First-principles data

| compound | system | theory | remark | log10 of the uptake selectivity for W(110) over Si3N4 (ratio of rates) at 150 °C |
|---|---|---|---|---|
| bare W(110) versus amorphous Si3N4 with 4.3 NH2 and 4.3 NH per nm² | initial uptake of dichlorobis(cyclopentadienyl)hafnium after the inhibitor (dimethylamino)trimethylsilane (100 Pa; a layer with a one-molecule gap in each cell wherever it stays), precursor partial pressure 10 Pa | transition-state theory on rev-vdW-DF2//r²SCAN+rVV10 (no better than guessing on published processes) | this method missed its lab check on sticking probabilities; first steps on ideal surfaces, not a film's selectivity; one patch of a glass that a learned potential made; the reference surface relaxed to a lower form; the slab has a lower form; this approach missed its lab check on selectivity; uptake on W(110) may be too high | 8.1 |